First-principles data

Compound; Symmetry; System; Functional; Remark; Result
Mg-Zn compound Mg4Zn3; R-3; neutral V_Mg center (next to 2 Mg and 6 Zn), 28-site supercell; HISS; -; density of states within about 0.4 eV of the Fermi level 0.269 states/eV per atom
La-Cu compound La3Cu; Pnma; -; hybrid DFT (HSE06); -; density of states within about 0.4 eV of the Fermi level 0.949 states/eV per atom
Cu3FeSe4 (copper iron selenide); P-43m; neutral V_Se center, 32-site supercell; DFT (PBEsol); -; "density of states within about 0.4 eV of the Fermi level 0.464 states/eV per atom; spin polarisation near the Fermi level 57.76 %; net spin moment of the cell 12.02 μB; largest spin moment on one atom 2.642 μB"
Ag2PO4; I4/mmm; -; DFT (PBEsol); -; density of states within about 0.4 eV of the Fermi level 0.397 states/eV per atom
V-W compound V3W; P4/mmm; -; DFT (PBEsol); -; density of states within about 0.4 eV of the Fermi level 1.314 states/eV per atom
Y-Rh-Au-Ag compound YRhAuAg; Pmmm; -; DFT (PBEsol); doubtful; density of states within about 0.4 eV of the Fermi level 0.193 states/eV per atom
C15 TaCo2; Fd-3m; -; DFT (PBEsol); -; "density of states within about 0.4 eV of the Fermi level 1.396 states/eV per atom; spin polarisation near the Fermi level -10.22 %; largest spin moment on one atom 0.299 μB"
Mo3VS6Se2; P3m1; neutral O interstitial, 36-atom cell; r²SCAN+D3(BJ); doubtful: the cells may differ in a second way, such as a distortion that only some of them made, so their differences needn't come from the stated change; "density of states within about 0.4 eV of the Fermi level 0.130 states/eV per atom; spin polarisation near the Fermi level -41.84 %; net spin moment of the cell 2.793 μB; largest spin moment on one atom 0.860 μB"
NaBa3Ta2O9; P-3m1; neutral Ta vacancy, 45-atom cell; DFT (r2SCAN); -; density of states within about 0.4 eV of the Fermi level 0.674 states/eV per atom
Pt5S3Se5Te2; P3m1; -; rev-vdW-DF2; -; density of states within about 0.4 eV of the Fermi level 0.257 states/eV per atom
Cd-Sn-Bi compound CdSnBi2; I-42d; neutral V_Cd center, 32-site supercell; SOGGA; doubtful; density of states within about 0.4 eV of the Fermi level 0.367 states/eV per atom
Nb-W-Mo compound Nb3WMo2; Cmmm; -; BEEF-vdW; -; density of states within about 0.4 eV of the Fermi level 0.719 states/eV per atom
zirconium monosulfide (ZrS); P4/nmm; Re_Zr center, 1 out of 16; hybrid DFT (HSE06); -; density of states within about 0.4 eV of the Fermi level 0.370 states/eV per atom
SrPt3Si2 (strontium platinum silicide); P6/mmm; Sb_Si center, 16.7% Sb-doped; DFT (PBEsol); -; density of states within about 0.4 eV of the Fermi level 0.491 states/eV per atom
Ge3Si2C; I-4m2; neutral V_Si center, 54-site supercell; GFN1-xTB (tight binding); -; density of states within about 0.4 eV of the Fermi level 0.177 states/eV per atom
Sr-Ti-Pt-Al compound SrTiPt2Al; I-4m2; neutral V_Sr center, 25-site supercell; r²SCAN+D3(BJ); -; density of states within about 0.4 eV of the Fermi level 0.853 states/eV per atom
WTiC2 (tungsten titanium carbide); Pmm2; -; r²SCAN+SOC; -; density of states within about 0.4 eV of the Fermi level 0.684 states/eV per atom
Zr2AuB2 (zirconium gold boride); Cmmm; Hf_Zr center, 1 out of 12; r²SCAN+D3(BJ)-ATM; -; density of states within about 0.4 eV of the Fermi level 0.443 states/eV per atom
GaFe3N4 (gallium iron nitride); P-43m; -; DFT (PBEsol); -; "density of states within about 0.4 eV of the Fermi level 0.659 states/eV per atom; shear modulus (Hill average) 71.16 GPa; Young's modulus (Hill average) 195.4 GPa; highest zone-centre vibration of the computed cell 658.7 cm⁻¹; energy of mixing from GaN and FeN in the F-43m structure 208.7 meV/atom; Poisson's ratio (Hill average) 0.373"
MgScSe2 (magnesium scandium selenide); P-3m1; S_Se center (next to 3 Mg and 3 Sc), 1 out of 18; rMS-RPBEl; -; density of states within about 0.4 eV of the Fermi level 0.342 states/eV per atom
Hf-Zn-Ga-Al compound Hf4Zn5GaAl6; Cm; pair in the close arrangement; SOGGA; doubtful: the average over energy may be far from the value at the Fermi level itself, and can even change the other way; density of states within about 0.4 eV of the Fermi level 0.277 states/eV per atom
Hf4InTe8 (hafnium indium telluride); R-3m; neutral V_Hf center (site 1 of 2), 26-site supercell; DFT (PBEsol); -; density of states within about 0.4 eV of the Fermi level 0.338 states/eV per atom
Co-Cu-Al compound Co3CuAl3; R3m; Hg_Al center (next to 6 Al and 6 Co), 8.33% Hg-doped; DFT (r2SCAN); -; "density of states within about 0.4 eV of the Fermi level 0.575 states/eV per atom; spin polarisation near the Fermi level -45.18 %; largest spin moment on one atom 1.960 μB"
La-Pd-Zn-Al compound LaPd4ZnAl2; R-3m; In_Zn center, 1 out of 4; OFR2; -; density of states within about 0.4 eV of the Fermi level 0.460 states/eV per atom